HSE run on Ba4N2HBr (space group R-3m), (11-20) surface, 4.0 Å film finished: theoretical band gap Eg = 1.66 eV
HSE run on ordered In1.5Ga0.5NAs (space group Amm2), neutral antisite nitrogen on the arsenic sublattice (N_As), pure-element reservoirs, 32-atom supercell (remark: doubtful: it includes the strain energy of another functional's geometry) finished: E_f = 0.71 eV
r²SCAN run on PdAg2 intermetallic (space group Pnma), (001) facet, thickness t = 13.6 Å finished: vacuum work function = 4.53 eV
r2SCAN+D3(BJ)-ATM run on molybdenum aluminum carbide (Mo3Al2C) (space group P4132), copper substitutional on molybdenum (Cu_Mo), substituted fraction x = 1/12 finished: mean density of states in a window of roughly ±0.4 eV centred on EF = 0.520 states/eV per atom
r2SCAN+SOC run on HfTiBi intermetallic (space group Pnma), (010) facet, thickness t = 7.6 Å (remark: doubtful: it includes the strain energy of another functional's geometry) finished: surface energy γ = 1.56 J m⁻²
HSE run on ordered AlP0.25Sb0.75 (space group R3m), neutral phosphorus vacancy (V_P), pure-element reservoirs, 32-atom supercell (remark: doubtful: it includes the strain energy of another functional's geometry) finished: E_f = 3.68 eV
MACE-MPA-0 (machine-learned potential) run on Nb2Co3Sn (space group P63/mmc) finished: frequency of the lowest Γ-point optical mode (negative values denote imaginary frequencies) = 54.52 cm⁻¹
PET-OMat-S (machine-learned potential) run on Ba2SrFeO6 (space group I4/m), (100) surface, 11.8 Å film finished: surface energy γ = 0.85 J m⁻²
GGA-PBEsol run on Mn4AuC2As (space group P-6m2), (11-20) surface, 4.4 Å film finished: surface energy γ = 2.07 J m⁻²
r²SCAN run on Y3Au5 intermetallic (space group P-62m), (10-10) facet, thickness t = 12.6 Å finished: vacuum work function = 3.46 eV
rVV10 run on SbSeCl (space group P63mc), bromine substitutional on selenium (Br_Se), substituted fraction x = 1/18 (remark: doubtful) finished: substitutional energy = -0.06 eV
GGA-PBEsol run on γ-Si3N4 (space group Fd-3m), Rh substituting for Si (4-fold site), 16.7% Rh (remark: doubtful) finished: total spin magnetic moment of the cell = 0.200 Bohr magnetons, largest local spin magnetic moment μ_spin = 0.096 Bohr magnetons
MACE-MPA-0 (machine-learned potential) run on thiospinel Sc2MnS4, neutral sulfur vacancy (V_S), pure-element reservoirs, 28-atom supercell (remark: not the ground state) finished: E_f = 3.56 eV
r2SCAN+SOC run on Zr2TiAu intermetallic (space group P4/mmm), (110) facet, thickness t = 6.6 Å finished: vacuum work function = 3.84 eV
r²SCAN run on Au14ZnIn intermetallic (space group P4/mmm), neutral hydrogen interstitial defect (H_i), 32-atom host supercell finished: largest displacement magnitude among host-lattice atoms = 0.150 Å
r2SCAN+rVV10 run on CoIn intermetallic (space group P6/mmm) finished: mean density of states in a window of roughly ±0.2 eV centred on EF = 0.521 states/eV per atom, spin polarisation near the Fermi level = -55.70 %, largest local spin magnetic moment μ_spin = 1.726 Bohr magnetons
PET-OMat-S+D3(BJ) (machine-learned potential) run on ZrSnS2Se2 (space group Pmn21), two-dimensional (2D) nanosheet, number of layers: 2 finished: energy of cleavage = 0.37 J m⁻²
GGA-PBEsol run on SrMg2Ag2Sn2 (space group R-3m), neutral Mg-on-Sr antisite, 28-atom cell finished: mean density of states in a window of roughly ±0.4 eV centred on EF = 0.274 states/eV per atom
MACE-MPA-0 (machine-learned potential) run on ordered TiPtSe3.5Te0.5 (space group Pm), neutral antisite platinum on the titanium sublattice (Pt_Ti) (site 2 of 2), pure-element reservoirs, 24-atom supercell (remark: doubtful: it includes the strain energy of another functional's geometry) finished: E_f = 2.72 eV
HSE run on ordered BeIn2Si0.5Ge0.5N4 (space group Amm2) finished: directionally averaged hole effective mass (harmonic mean) = 0.437 m_0, BeIn2SiN4–BeIn2GeN4 mixing energy (I-42m endmembers as reference) = 2.869 meV/atom
HSE06+D3(BJ) run on ordered MoVS2.5Te1.5 (space group Cm), selenium substitutional on tellurium (Se_Te) (site 3 of 3), substituted fraction x = 1/6 finished: mean density of states in a window of roughly ±0.4 eV centred on EF = 0.329 states/eV per atom
SG4 run on Sr2Ni3Pd3Sn intermetallic (space group P1) finished: average volume per atom = 18.1 Å^3/atom
r2SCAN+rVV10 run on scandium lead bismuth oxide (ScPb2BiO6) (space group P21/c) finished: heat of formation = -1.85 eV/atom
GW (G0W0 from HSE06) run on ZnSnSi2O7 (space group C2/c) finished: theoretical maximum bandgap in the neighbourhood of the Fermi energy = 5.982 eV, theoretical HOMO-LUMO gap = 5.982 eV
HSE run on indium bismuthide (InBi) (space group Pmmn) finished: theoretical band gap Eg = 0.00 eV
optB88-vdW run on Na3AuIn2 intermetallic (space group Fd-3m), neutral gold vacancy (V_Au), 24-atom host supercell finished: mean density of states in a window of roughly ±0.4 eV centred on EF = 0.356 states/eV per atom
GGA-PBEsol run on Mg2LaPd intermetallic (space group Cmcm) finished: average volume per atom = 23.0 Å^3/atom
r2SCAN+SOC run on CaCu4In (space group F-43m), neutral Cu vacancy, 24-atom cell, from the pure elements (remark: doubtful: it includes the strain energy of another functional's geometry) finished: E_f = 1.04 eV
vdW-DF-cx run on tantalum niobium tungsten selenide (TaNb2WSe8) (space group Pmm2), neutral selenium vacancy (V_Se) (next to 1 Nb and 2 Ta), 24-atom host supercell finished: mean density of states in a window of roughly ±0.4 eV centred on EF = 0.447 states/eV per atom
r2SCAN+rVV10 run on ZrCoNiZn intermetallic (space group F-43m) finished: theoretical band gap Eg = 0.00 eV
LDA run on magnesium aluminum boride (MgAl2B6), (10-10) surface slab, ~14 Å thick ({11-20} of the parent hexagonal lattice), outermost Al replaced by In finished: vacuum work function = 4.39 eV
PET-MAD-S 1.6 (machine-learned potential) run on cesium beryllium phosphide (Cs4BeP2) (space group R-3m) finished: frequency of the lowest Γ-point optical mode (negative values denote imaginary frequencies) = 33.47 cm⁻¹